DFT results

bromine transfer from adsorbed SiBr3N(CH3)2 to the Si-terminated (10-11) surface of hexagonal MoSi2 to form adsorbed SiBr2N(CH3)2 | harmonic transition-state theory on RPBE//rev-vdW-DF2 (remark: the saddle is mainly another motion than the bond's breaking) | log10 of the reaction probability per incident gas molecule at 300 °C: -18.6
reaction Rh(EtCp)(cod)* → Rh(cyclo[C(CHCH3)CHCHCHCH])(cod)* + H* on Rh(111) precovered with 1.3 (EtCp) per nm², 1.57 nm² cell, cod: 1,5-cyclooctadiene | harmonic transition-state theory on r²SCAN+rVV10//rev-vdW-DF2 (remark: the same calculation in rev-vdW-DF2 missed its lab check on clean surfaces' barriers; any barrier to entering the layer is left out; the slab's lower magnetic state isn't used; may be too fast, as any rise to the separated fragments isn't counted) | log10(reaction probability per collision from the gas) at 300 °C, site blocking by the layer ignored: 0.0
dissociation of adsorbed Al(CH3)3 into adsorbed Al(CH3)2 and CH3 on Al-terminated θ-CuAl2(001) with 2.2 preadsorbed acetylacetonate ligands per nm², 1.83 nm² cell, acac: acetylacetonate | harmonic transition-state theory on RPBE//rev-vdW-DF2 (remark: the layer has a lower arrangement that the search missed; the layer rearranges into a higher form than its reference, and a lower one may exist; the barrier may be too low, as DFT didn't follow the whole path; getting through the layer probably has a higher barrier) | log10(reaction probability per collision from the gas) at 300 °C, site blocking by the layer ignored: -23.3
N2H4* → 2 NH2* on O-precovered Mo(110) (10.7 O/nm²), surface cell area 1.12 nm² | harmonic transition-state theory on r²SCAN+rVV10//rev-vdW-DF2 (remark: the same calculation in rev-vdW-DF2 missed its lab check on clean surfaces' barriers; the layer has a lower arrangement that the search missed; any barrier to entering the layer is left out) | log10(reaction probability per collision from the gas) at 300 °C, site blocking by the layer ignored: 0.0